compound & space group & system & method & Hf–P nearest-neighbour bond length for charge +1 [Å] & Δr(Hf) from the lattice site, q = +1 [Å] & Hf–P nearest-neighbour bond length for charge 0 [Å] & Δr(Hf) from the lattice site, q = 0 [Å] \\
\hline
cubic GaAl3P4 & P-43m & substitutional hafnium impurity at the aluminum site (HfAl), alloy with an ordered atomic arrangement & HSE06 & 2.51 & 0.01 & 2.52 & 0.01 \\